DFT results

* gas-phase ion-pair formation e⁻ + InH2(tBu) → InH(tBu)⁺ + H⁻ + e⁻: PBE0-D3(BJ)//ωB97X-D3(BJ) (remark: not checked against measurements) thermochemical onset at 0 K 8.21 eV
* wurtzite ZnO with 33.3% Be on the cation sublattice, zero stress, single Zn32Be16O48 SQS, homogeneous polarization switching via the nonpolar h-BN-like phase: LDA (remark: not checked against measurements) polarisation switching barrier 222.8 meV per formula unit, reaction energy of polarization switching, E_final − E_initial, without dopant rearrangement -1.0 meV per formula unit, switched charge density along c divided by two (Ps) 98.9 μC/cm²
* the gas-phase dissociation NHCl → NCl + H: r2SCAN-D4//ωB97X-D3(BJ) (remark: not checked against measurements) bond cleavage energy at 0 K 3.18 eV
* an isolated pair of neutral Ne and Bi atoms, lowest electronic state found, relative to the separate atoms: scalar-relativistic Hartree-Fock (remark: not checked against measurements) interaction energy at a separation of 0.25 Å 8005.0 eV, interaction energy at a separation of 0.3 Å 5160.5 eV, interaction energy at a separation of 0.35 Å 3495.6 eV, interaction energy at a separation of 0.4 Å 2459.5 eV, interaction energy at a separation of 0.45 Å 1772.2 eV, interaction energy at a separation of 0.5 Å 1297.3 eV
* the aqueous cleavage of the In-O bond of In(OH)2(H2O)-OZn(OH)(H2O)2 (a cluster model of an oxide of In, Ga, Zn or Sn, such as IGZO or ITO) by HCl, 3 further explicit waters, etchant at 1 mol/L, its parts already together, a path on which the metal first binds the new group: B3LYP-D4/C-PCM (remark: this method missed its lab check; the metal has fewer neighbors than in many solids, so may react far more easily than its film; the metal may hold too few waters; ωB97M-V's barriers on metals are below measured ones; forms with a further bridge, which can be much lower, were left out) increase in Gibbs energy at 25 °C across the pair of points setting the barrier in ωB97M-V 21.5 kJ mol⁻¹
* 4H-SiC, Si–H defect pair (Si_C–H_i), 4H phase, q = +1, C lattice site with 4 C–Si distances of 1.89 Å: r2SCAN (remark: such values missed their lab check; the frozen core may make Si's shifts 10 to 20% too large) initial-state Si 2p core-level shift ΔEB with respect to the perfect crystal for the atom at 0.7 Å from the defect centre -1.11 eV, initial-state contribution to the Si 2p XPS binding-energy shift from the pristine crystal, averaged over 2 atoms 1.9 Å from the defect centre 0.44 eV, initial-state Si 2p core-level binding-energy shift relative to the perfect crystal (single atom 2.6 Å from the defect center, lower value of the 2 inequivalent sites at that distance) 0.16 eV, initial-state Si 2p core-level binding energy shift relative to the pristine crystal for an atom 2.6 Å from the defect center (higher value of 2 inequivalent site types at that distance) 0.22 eV, initial-state Si 2p core-level shift ΔEB with respect to the perfect crystal for the atom at 2.9 Å from the defect centre 0.57 eV, initial-state Si 2p core-level shift ΔEB with respect to the perfect crystal for the atom at 3.1 Å from the defect centre 0.45 eV
* the gas-phase dissociation Htriaz⁻ → (CH3)2CHNHNNC(CH3)2⁻ + H, parent molecule: 1,3-diisopropyltriazene: ωB97M-V//ωB97X-D3(BJ) (remark: not checked against measurements; more diffuse functions might bind the anion more; the ion is at best metastable) E_diss at 0 K 2.08 eV
* MoSi2 in I4/mmm, #139, vacancy-mediated Si self-diffusion, self-diffusion, chemical potentials bounded by the elemental phases or spontaneous vacancy formation, competing compounds not considered: PBEsol on r2SCAN geometries (remark: the same calculation in r2SCAN missed its lab check; may not be converged with the cell's size; diffusion in real samples may be far faster) Ea for diffusion, equilibrium cv, Mo-rich 2.28 eV, Ea for diffusion, equilibrium cv, Si-rich 3.18 eV
* 6-cation-layer unsupported (001) slab of anatase TiO2 (space group I41/amd), 2×2 supercell, 3 × (NH substituted for O) per 57 Å² cell on each surface: r2SCAN+rVV10 (remark: not checked against measurements; these methods wrongly put other TiO2 phases below rutile) energy relative to the bulk rutile (P42/mnm) phase and free NH3 and H2O at 0 K 600.4 meV per cation, excess energy of the underlying bulk polymorph over bulk rutile (P42/mnm) -4.3 meV per cation
* gaseous V(vinyl)Cl3, name: trichloro(vinyl)vanadium: CCSD(T)//ωB97X-D3(BJ) (remark: not checked against measurements; a large triples correction) vertical ionisation energy (VIE) 8.55 eV, electron affinity at the fixed neutral geometry 2.85 eV, adiabatic EA 3.28 eV, E(neutral) − E(anion) at the anion's equilibrium geometry 3.71 eV
* hydroxylated α-Al2O3(0001) slab carrying 15.3 bridging OH groups per square nanometer of surface, N atom (in C8H24N4Ta; bonded to 2 C and Ta; accepting an H bond from O; one of 4 alike) of the adsorbed product of the step O-H* + Ta(NMe2)5 → O-Ta(NMe2)4* + HNMe2, adsorbate coverage of 0.73 per nm²: PBEsol ΔSCF on r2SCAN+rVV10 geometries (remark: not checked against measurements; the product may have lower forms) core-level N 1s binding-energy shift (relative to N bonded to 2 C and Ta in gaseous Ta(NMe2)5, the mean over its unlike such atoms) -1.09 eV
* gaseous CHI2, name: diiodomethyl radical: PBE0-D3(BJ)//ωB97X-D3(BJ) IP_ad 7.82 eV
* the gas-phase dissociative electron attachment e⁻ + NiCp → Ni + Cp⁻: CCSD(T)//ωB97X-D3(BJ) (remark: not checked against measurements) thermochemical onset at 0 K 1.46 eV
* beta-Si3N4, Pt in an interstitial position (Pt_i), charge +1, spin 1/2, about Ci symmetry, nucleus: Si with 4 N at 1.73 to 1.74 Å, 5.65 Å from the atom with the most spin, mean of 2 alike: DD-PBE0 on HSE06 geometries net spin within the atom's Voronoi cell 0.000 electrons
* amorphous In-Ga-Zn oxide (In:Ga:Zn = 1:3:2), O atom (bonded to 3 Ga; 2.90 Å from the defect) at interstitial H (charge -1; as H on metal; nearest metals Zn at 1.7 Å, Zn at 1.7 Å, Ga at 2.8 Å, Ga at 3.0 Å and Ga at 3.4 Å): r2SCAN (remark: such values missed their lab check; a learned potential made the glass; usually not the lowest form at this charge) ¹⁷O quadrupolar coupling constant C_Q 5.54 MHz, EFG asymmetry parameter η 0.45
* bare RuAl(110) surface, surface Ru atom (bonded to 2 H, 6 Al and 4 Ru; 0.1 Å above the adsorbate-free surface's top heavy atom; one of 3 alike) beside reacted trisilylamine (split into H4NSi3 (on Al and Ru) and 5 × H (on Ru)), adsorbate coverage of 1.00 per nm²: r2SCAN ΔSCF on r2SCAN+rVV10 geometries (remark: its lab check passed, but had no case like this; other products may be lower) binding energy offset of the ruthenium 3d5/2 photoemission peak from the substrate's own peak 0.05 eV, initial-state contribution to the Ru 3d5/2 core-level shift relative to the substrate peak 0.12 eV, final-state contribution to the Ru 3d5/2 core-level shift relative to the substrate peak -0.07 eV
* gas-phase reaction CH3Cl → CH3 + Cl: RPBE//PBE0-D3(BJ) ΔH_298K of reaction 331.7 kJ mol⁻¹
* the product complex of the gas-phase abstraction TiI4 + SiH3 → TiI3 + SiH3I, doublet: PBE0-D3(BJ)//ωB97X-D3(BJ) (remark: not checked against measurements) ΔH(298 K) relative to separated reactants -132.9 kJ mol⁻¹
* Ce-doped t-ZrO2 (P42/nmc) at 6.25% of cation sites, with dopants filling successive neighbouring cation planes perpendicular to the polar-phase b axis, Zr30Ce2O64 cell at its equilibrium lattice parameters: HSE06 (remark: not checked against measurements) shortest cell edge in the pseudocubic setting 5.096 angstrom, length of the middle pseudocubic axis 5.096 angstrom, longest pseudocubic lattice constant 5.219 angstrom
* H_i defect in amorphous In-Ga-Zn oxide, cation ratio In:Ga:Zn = 5:1:3, avg. over sites: HSE06 (relaxed in HSE06) + transition-state theory with r2SCAN prefactors (remark: a learned potential made the glass; not checked against measurements; only 4 of 24 sites gave a value; in r2SCAN it would probably ionise first at some sites; a larger cell would probably lower r2SCAN's barrier at most sites) log10 rate constant (s⁻¹) at 100 °C for transfer of H from metal to oxygen forming OH, lowest-barrier path, charge state -1 1.5, log10 rate constant (s⁻¹) at 250 °C for transfer of H from metal to oxygen forming OH, lowest-barrier path, charge state -1 4.8, log10 rate constant (s⁻¹) at 400 °C for transfer of H from metal to oxygen forming OH, lowest-barrier path, charge state -1 6.7
* interfacial W in the Mo(110)/Ta-TaN(0001) coincidence interface (Ta-terminated TaN, WC structure type), solute at its lowest-energy site, one per 1.05 nm², with TaN strained 1.4% and -0.7% to fit a 15:14 surface-cell match at 0.4° rotation: r2SCAN (remark: an idealized interface, with no sites tried inside the TaN) d_min(W-Mo) at the W solute 2.67 angstrom, net atomic charge of the W solute (Bader) -0.17 e, V_Voronoi of the W solute 15.6 Å³
* initially bare wurtzite ZnO(10-10) after replacing 3.0 O per nm² by 2 Br apiece, 1.34 nm² surface cell: r2SCAN+rVV10 (remark: a rebuilt layer, which a real surface needn't reach) average Bader atomic charge before the modification, for lifted surface Zn bonded to 2 of the added Br 1.24 e, Bader charge after modification (mean), lifted surface Zn bonded to 2 added Br 1.16 e
* InN in P63mc, #186, As_N at the (10-10) IDB* inversion domain boundary, defect charge of 0: HSE06 on r2SCAN geometries (remark: not checked against measurements) segregation energy at the site closest to the fault plane (negative = bound) 0.144 eV, segregation energy at the lowest-energy site near the fault (negative = bound) -0.014 eV
* diamond cubic Si in Fd-3m, Al on Si's site next to interstitial H, charge 0, Cs symmetry, local vibrational mode: the highest of 2, mainly a stretch of Si-H: HSE06 at r2SCAN's lattice (remark: rough, as the stretch pulls hard on its neighbours) ω_harm (64-site cell, 1 k-point) 2183 1/cm